Simulation summary

| formula | space group | system | theory | result |
|---|---|---|---|---|
| As₄In₅P | I4̄, tetragonal | (001) biaxial strain, ε = -2% | GGA-PBEsol | total energy per atom referenced to zero strain 5.437 meV atom⁻¹; mean in-plane normal stress in the tension-positive convention -1.619 GPa |
| hafnium titanate | Pc, monoclinic | under uniaxial strain of -0.75% in the [001] direction | r²SCAN | total energy per atom referenced to zero strain 0.698 meV atom⁻¹; σ (uniaxial, tension positive) -2.527 GPa |
| AlGa₇N₈ | P3m1, trigonal | biaxially strained by +2% in the (0001) plane, cell otherwise fixed | MACE-MPA-0 (machine-learned potential) | total energy per atom referenced to zero strain 11.68 meV atom⁻¹; mean in-plane normal stress in the tension-positive convention 7.815 GPa |
| Ru₇Ti₃W₃ | R3m, rhombohedral | (0001) biaxial strain, ε = +1.2% | PET-OMat-S (machine-learned potential) | total energy per atom referenced to zero strain 4.338 meV atom⁻¹; mean in-plane normal stress in the tension-positive convention 3.815 GPa |
| antimony selenoiodide | Pnma, orthorhombic | under uniaxial strain of +1% in the [100] direction | PBE+D3(BJ) | total energy per atom referenced to zero strain 0.239 meV atom⁻¹; σ (uniaxial, tension positive) 0.274 GPa |
| CoOPdS | R3m, rhombohedral | (112̄0) biaxial strain, ε = +2% | PET-MAD-S 1.6 (machine-learned potential) | total energy per atom referenced to zero strain 11.04 meV atom⁻¹; mean in-plane normal stress in the tension-positive convention 6.808 GPa |
| Pb₃Se₄Sn | Cmmm, orthorhombic | biaxially strained by +1.5% in the (001) plane, cell otherwise fixed | CHGNet 0.3.0 (machine-learned potential) | total energy per atom referenced to zero strain 3.314 meV atom⁻¹; mean in-plane normal stress in the tension-positive convention 1.163 GPa |
| vacancy-ordered double perovskite cesium tin(IV) chloride | - | (001) biaxial strain, ε = -1.2% | PET-OMat-S (machine-learned potential) | total energy per atom referenced to zero strain 0.456 meV atom⁻¹; mean in-plane normal stress in the tension-positive convention -0.178 GPa |